Calculated properties

1. Cu (Fm-3m), Si_Cu-N_i pair, 3.30 Å pair in a 108-site cell, 3 host atoms common to both first shells, N–Cu coordination number 6: RPBE on rescaled r²SCAN geometries (remark: not checked against measurements) binding energy of the complex (positive if association is favoured) -0.084 eV
2. bare copper(111) versus amorphous SiO2, OH coverage 4.1 nm⁻², initial uptake of WCl5 with no inhibitor, gas-phase precursor at a pressure of 10 Pa: transition-state theory on r²SCAN+rVV10 (no better than guessing on published processes) (remark: this method missed its lab check on sticking probabilities; first steps on ideal surfaces, not a film's selectivity; one patch of a glass that a learned potential made; the slab has a lower form; this approach missed its lab check on selectivity; uptake on Cu(111) may be too high) log10 of the Cu(111)/SiO2 uptake rate ratio at 250 °C 0.1, log10 of the Cu(111)/SiO2 uptake rate ratio at 400 °C 0.7, log10 of the Cu(111)/SiO2 uptake rate ratio at 550 °C 1.1
3. α-Al2O3, hydrogen in an interstitial position adjacent to a silicon dopant on an aluminum site, charge -1, spin 1/2, about C3 symmetry, nucleus: Al with 6 O at 1.84 to 1.98 Å, 3.2 Å from the atom with the most spin, mean of 3 alike: DD-PBE0 on HSE06 geometries (remark: the sign means little, as η is near 1) ²⁷Al quadrupolar coupling constant 2.01 MHz
4. decomposition of surface-bound CH3CC to surface-bound CH2CC and hydrogen adatom on Ru(10-11): r²SCAN+rVV10//rev-vdW-DF2 (remark: not checked against measurements) ΔEr (each adsorbed species calculated separately) -0.19 eV